Within r2SCAN, Sr3Pd2Cu3 (Cmcm) is found to have a plasma frequency of 3.19 eV, a rms Fermi velocity of 5.33 ×10⁵ m/s, a resistivity times mean free path of 27.6 ×10⁻¹⁶ Ω m², a lowest plasma frequency of 2.84 eV, a highest plasma frequency of 3.62 eV and a resistivity times mean free path along best axis of 24.2 ×10⁻¹⁶ Ω m².
Within r2SCAN, ZrTi2Co2 (Cmc21) is found to have a plasma frequency of 2.35 eV, a rms Fermi velocity of 1.95 ×10⁵ m/s, a resistivity times mean free path of 18.8 ×10⁻¹⁶ Ω m², a lowest plasma frequency of 1.93 eV, a highest plasma frequency of 2.99 eV and a resistivity times mean free path along best axis of 12.1 ×10⁻¹⁶ Ω m².
Within r2SCAN, Ni2GaAs (P21/c) is found to have a plasma frequency of 3.89 eV, a rms Fermi velocity of 5.04 ×10⁵ m/s, a resistivity times mean free path of 17.0 ×10⁻¹⁶ Ω m², a lowest plasma frequency of 3.55 eV, a highest plasma frequency of 4.19 eV and a resistivity times mean free path along best axis of 14.5 ×10⁻¹⁶ Ω m².
Within r2SCAN, Pd<sub>5</sub>Rh<sub>2</sub>La<sub>4</sub> (P2/m) is found to have a plasma frequency of 2.77 eV, a rms Fermi velocity of 4.39 ×10⁵ m/s, a resistivity times mean free path of 29.3 ×10⁻¹⁶ Ω m², a lowest plasma frequency of 2.53 eV, a highest plasma frequency of 3.08 eV and a resistivity times mean free path along best axis of 24.0 ×10⁻¹⁶ Ω m².
Within r2SCAN, V2WRh9 (P4/mmm) is found to have a plasma frequency of 5.29 eV, a rms Fermi velocity of 5.23 ×10⁵ m/s, a resistivity times mean free path of 9.71 ×10⁻¹⁶ Ω m², a lowest plasma frequency of 4.97 eV, a highest plasma frequency of 5.45 eV and a resistivity times mean free path along best axis of 9.24 ×10⁻¹⁶ Ω m².
Rh<sub>2</sub>La<sub>3</sub>Ca (C2/m) was studied in r2SCAN, where its plasma frequency equals 2.26 eV, its rms Fermi velocity equals 2.82 ×10⁵ m/s, its resistivity times mean free path equals 29.3 ×10⁻¹⁶ Ω m², its lowest plasma frequency equals 1.99 eV, its highest plasma frequency equals 2.42 eV and its resistivity times mean free path along best axis equals 26.8 ×10⁻¹⁶ Ω m².
CuPd<sub>14</sub>Si (Amm2) was studied in r2SCAN, where its plasma frequency equals 3.38 eV, its rms Fermi velocity equals 2.37 ×10⁵ m/s, its resistivity times mean free path equals 11.7 ×10⁻¹⁶ Ω m², its lowest plasma frequency equals 2.53 eV, its highest plasma frequency equals 3.81 eV and its resistivity times mean free path along best axis equals 9.73 ×10⁻¹⁶ Ω m².
Mn<sub>3</sub>VTa<sub>2</sub> (P4/mmm) was studied in r2SCAN, where its plasma frequency equals 4.34 eV, its rms Fermi velocity equals 6.45 ×10⁵ m/s, its resistivity times mean free path equals 17.2 ×10⁻¹⁶ Ω m², its lowest plasma frequency equals 4.21 eV, its highest plasma frequency equals 4.58 eV and its resistivity times mean free path along best axis equals 15.0 ×10⁻¹⁶ Ω m².